First-principles data

At the DFT (PBEsol) level, AlIn₅As₆ (space group P3m1) (uniaxial strain ε = -2.25% along [11̄00]) shows an energy relative to the unstrained cell of 2.982 meV/atom and a uniaxial stress, positive in tension of -1.604 GPa.
At the r2SCAN+D3(BJ) level, Zn₄Mg₃S₇ (space group R3m) shows an electron effective mass of 0.23 m_e.
According to DFT-LDA, Ca₂NaAsO (space group P4/mmm) has a shear modulus (Hill average) of 54.68 GPa, a Young's modulus (Hill average) of 130.1 GPa, an elastic constant C11 of 153.7 GPa, an elastic constant C12 of 40.76 GPa and an elastic constant C13 of 22.43 GPa.
At the r2SCAN meta-GGA level, AlZnCuCo (space group Cmm2) shows a magnetic moment of 0.19 μB/atom.
At the GFN1-xTB (tight binding) level, Pb4HgSe2Te3 (space group R3m) (remark: without LO-TO splitting) shows a highest zone-center phonon of 190 cm-1.
According to TM, MnZn2CoSe4 (space group P-42m) (+1.5% uniaxial strain along [001], other dimensions held) has a magnetic moment of 1.00 μB/atom.
At the DFT-LDA level, ZnGeSe₂ (space group P3m1) shows a volume of 21.9 Å³/atom.
At the HSE06 hybrid DFT level, SnAg₅ (space group R32) (remark: doubtful: it includes the strain energy of another functional's geometry) shows a formation energy of -0.02 eV/atom.
At the HSE06 hybrid DFT level, Sc₂O₂Se (space group P3̄m1) shows a calculated band gap of 2.10 eV.
According to r2SCAN+D3(BJ), 8H-ZnS ((101̄0) plane strained biaxially by -1.2%) has an energy relative to the unstrained cell of 2.518 meV/atom and a mean in-plane stress, positive in tension of -1.749 GPa.
According to evGW@r2SCAN, Mg₂AsN₃ (space group Cmc2₁) (using the Mg₂SbN₃ cell parameters) has a calculated smallest direct gap of 4.244 eV.
At the DFT (PBEsol) level, ordered PbSe₀.₅Te₀.₅ (space group Pmm2) (+2.4% strain along the [010] axis, no transverse cell relaxation) shows a lowest optical phonon at the zone centre (negative if imaginary) of -50.82 cm⁻¹.
According to DFT-LDA, CuLaGe₃ (space group I4mm) has a density of states within about 0.2 eV of the Fermi level of 0.348 states/eV per atom.
According to N12-SX, GaAgCsFrCl₆ (space group F4̄3m) has a calculated band gap of 2.19 eV.
At the r2SCAN meta-GGA level, CdTe (space group P4₂/mnm) shows a formation energy of -0.52 eV/atom. Experimentally, CdTe (zincblende, F-43m) has a formation enthalpy of -100 kJ/mol.
At the DFT (PBEsol) level, AuNi₄ (space group C2/m) (remark: doubtful: it relaxed to a cell whose proportions differ from the given one's by over 8%) shows a formation energy of 0.17 eV/atom.